Simulation summary

Ni2Ag6In in Immm was studied in HSE06, where its DOS near EF (about ±0.2 eV) equals 0.267 states/eV per atom.

CBr₃F₃Ge in C2/m (at 3 GPa) was studied in r2SCAN+rVV10, where its V/N equals 20 Å³ per atom.

RaCrS2 in P4/nmm (+4.5% biaxial strain in the (001) plane) was studied in LDA, where its DOS near EF (about ±0.2 eV) equals 0.215 states/eV per atom, its spin polarization near the Fermi level equals 77.56 %, its maximum spin magnetic moment on a single atom equals 3.218 μ_B, its magnetocrystalline anisotropy energy E_MCA (positive favors an easy axis) equals 0.107 meV atom⁻¹, its magnetocrystalline anisotropy energy per unit volume (positive values favor an easy axis) equals 0.690 MJ/m³ and its orbital part of the moment on the most strongly magnetic element equals -0.022 μ_B.

Within optPBE-vdW, YAgCuSn in F-43m is found to have a DOS near EF (about ±0.2 eV) of 0.352 states/eV per atom.

Within MS0, BeCd₅O₆ in P3m1 is found to have a theoretical energy band gap of 0.3 eV.

Within HSE06, Pb4Sb6S13 in P1 (at 1 GPa) is found to have a theoretical energy band gap of 1.5 eV.

Within rSCAN, Ga2BPAs2 in Imm2 is found to have a harmonic average of the effective mass of holes over crystal directions of 0.188 mₑ.

CsCl-type BaO was studied in B1WC, where its theoretical energy band gap equals 3.1 eV. Measurements on BaO (rocksalt, Fm-3m) find a band gap of 4.0 eV.

Within HSE06, Zn₂CrSe₄ in P4̄2m (remark: doubtful: it includes the strain energy of another functional's geometry) is found to have a ΔEf of -0.5 eV/atom.

Within evGW@r2SCAN, Pb₂Be₂S₃Se in R3m is found to have a theoretical energy band gap of 1.4 eV.

Cs₂CAs₂ in I4/mmm was studied in r²SCAN, where its extinction coefficient k at 193 nm equals 0.882.

Y4Ag4Se3STe4 in Pm was studied in PBEsol, where its ΔEf equals -1.1 eV/atom.